Al on Si's site in ZrSiO4 (space group I41/amd) (net spin 2 μB at charge +1 and 1 μB at charge 0) was studied in HSE06 (remark: the same atoms are lower as another defect; such energies were too low in their lab check), where its vertical emission energy if radiative (electron capture at charge +1) equals 5.24 eV and its vertical photoionization energy (hole release from charge +1) equals 1.22 eV. A N atom occupying an O lattice site paired with a La atom occupying a Hf lattice site in ordered Hf0.5Zr0.5O2 (space group Pc) (polar orthorhombic phase, Hf and Zr in alternate (001) planes, charge +1, spin 1/2, on the O site with 2 Hf and 2 Zr at a mean 2.19 Å, about C1 symmetry, nucleus: Hf with 6 O at 1.97 to 2.27 Å and 1 N at 2.15 Å, 2.15 Å from the atom with the most spin) was studied in r²SCAN on HSE06 geometries (remark: this charge is never the stable one), where its net spin on the atom (in its Voronoi cell) equals -0.007 electrons. Within HSE06, O-vacancy defect near the interface of an amorphous La2O3 film on amorphous SiO2 (3.1 Å into the amorphous La2O3 from interface 1, at a site bonded to 4 La, Fermi level at the VBM of amorphous La2O3, against O2 molecules) (remark: one site in one model; not converged with the cell's size; not checked against measurements) is found to have a formation energy (charge -2) of 15.05 eV. The band of the scissor of NH2 bonded to Si (one mode per cell) at the reacting site after the step N-Hf(NH2)(NMe2)2* + NH3 → N-Hf(NH2)2(NMe2)* + HNMe2 (earlier: Hf(NMe2)4 binds at N-H and loses NMe2 as HNMe2, then NH3 replaces the grafted group's NMe2 with NH2, releasing HNMe2) on NH2/NH-terminated β-Si3N4(0001) (6.0 NH2 nm⁻², 6.0 NH nm⁻²) (1.5 nm² cell) was studied in r²SCAN+rVV10 (remark: not checked against measurements; the product may have lower forms), where its infrared intensity (per cell, field normal to the surface) equals 1.4 km/mol. Within PBEsol ΔSCF on r²SCAN+rVV10 geometries, a C atom (bonded to 3 H and Al; one of 2 alike) of intact adsorbed AlMe2(OiPr) on clean (100)-oriented MgO surface (coverage 0.71 per nm²) (remark: its lab check passed, but had no case like this) is found to have a core-level C 1s binding energy (from the vacuum level of the adsorbate-free surface, calibrated to one measured line) of 288.04 eV. the aqueous cleavage of the Si-Si bond of Si(OH)3-SiH2CH3 (a cluster model of carbon-doped silicon) by F⁻ (3 further explicit waters, etchant at 1 mol/L, an alternative to the lowest path found, associative path) was studied in ωB97M-V/SMD//B3LYP-D4 (remark: this method missed its lab check), where its Gibbs energy barrier at 25 °C (largest rise from the reactants or any minimum reached first) equals 73.9 kJ/mol. Within r²SCAN+rVV10, a slab model of the monoclinic HfO2 (100) surface (P21/c, free-standing, 6 cation layers) (with 1 × (3 O replaced by 2 N) on each face per 27 Å² cell) (remark: not checked against measurements) is found to have a mean bond length of N bound to 4 cations (at the surface) of 2.10 Å, a mean Bader charge of N bound to 4 cations (at the surface) of -1.66 e, a mean bond length of O bound to 2 cations (at the surface) of 2.01 Å, a mean Bader charge of O bound to 2 cations (at the surface) of -1.29 e, a mean bond length of O bound to 4 cations (at the surface) of 2.22 Å and a mean Bader charge of O bound to 4 cations (at the surface) of -1.38 e. Within HSE06, Bi on Ta's site in ferroelectric LiTaO3 (space group R3c) (with the pure elements as reservoirs) (remark: a hybrid suits this metal reservoir poorly; not checked against measurements) is found to have a formation energy with Fermi level in mid gap of 8.44 eV, a most stable charge with Fermi level in mid gap of 0.00 e, a formation energy with Fermi level at valence band top (charge 0) of 8.44 eV and a formation energy with Fermi level at valence band top (charge -2) of 14.49 eV.